Calculated properties

Ca2PI [R-3m] by HSE06@PBE → computed band gap 2.43 eV
intermetallic YScCuAg [P4mm] by r2SCAN → formation energy -0.28 eV/atom
O3-NaScO2 [R-3m] by PBEsol → elastic Debye temperature 668.3 K
intermetallic Ti2Ru3Al [P4/mmm] by HISS (remark: without LO-TO splitting) → highest zone-center phonon frequency 391 cm-1
TaP [I41md], -1.2% uniaxial strain along [001] by revTPSS → energy relative to the unstrained cell 1.771 meV/atom, uniaxial stress, positive in tension -2.784 GPa
hafnium tin oxide Hf3SnO8 [P2] by GW (G₀W₀@HSE06) → computed band gap 6.18 eV
CeTeH [P6_3/mmc] by PBEsol (remark: without LO-TO splitting) → highest zone-center phonon frequency 925 cm-1
Cs2Al2N2S [C2/m] by PBEsol → mean electron effective mass 0.54 m_e
intermetallic Ta4Nb [R-3m] by OFR2 → density of states within about 0.2 eV of the Fermi level 1.322 states/eV per atom
InScO3 [R32], on the lattice of InGaO3 by r2SCAN → computed band gap 3.96 eV
iron copper nitride FeCuN [P4/nmm], at a pressure of 4 GPa by PBEsol → lowest optical phonon at the zone centre (negative if imaginary) 61.62 cm⁻¹
Ag2NaAsSe4 [I-4] by PBEsol → formation energy -0.19 eV/atom